Calculated properties

Compound, Space group, Theory, Remark, Formation energy [eV atom⁻¹]
SnReF6, "R-3, #148", r²SCAN, doubtful: it includes the strain energy of another functional's geometry, -2.32
AgCuHgPbS4, "I-4, #82", PBEsol, -, -0.20
Pt2PdSi2, "P4/mbm, #127", rMS-RPBEl, doubtful: it includes the strain energy of another functional's geometry, -0.54
Ga2Al4P3As3, P3m1, PBEsol+D3(BJ), -, -0.38
BaSiBr6, "Fm-3m, #225", r²SCAN, -, -1.30
TaNbV2C3, "R3m, #160", RPA@r²SCAN, -, -0.52
MgPb2SnTe4, P2/m, MS-B86bl, doubtful: it includes the strain energy of another functional's geometry, -0.45
Ni2AgCu3Al2, "R3m, #160", LAK, doubtful: it includes the strain energy of another functional's geometry, -0.10
MgZn4S4Te, "Imm2, #44", LDA, doubtful: it includes the strain energy of another functional's geometry, -0.82
Pt5PbP, "P4/mmm, #123", r²SCAN+rVV10, -, -0.27
Sc2Ge2S7, "C2/m, #12", LAK, doubtful: it includes the strain energy of another functional's geometry, -1.06
Hg2Mg3S4Se, "R3m, #160", r²SCAN, -, -1.03
HgPbSe2, "P-4m2, #115", vdW-DF-cx, -, -0.15
Ca8Zn6AlCd, "Cmmm, #65", PBEsol, -, -0.22
Sc3CoCu2, "P4/mmm, #123", MACE-MPA-0 (machine-learned potential), -, -0.31
Fe2AgGa3, P4/mmm, r²SCAN, doubtful: it includes the strain energy of another functional's geometry, 0.13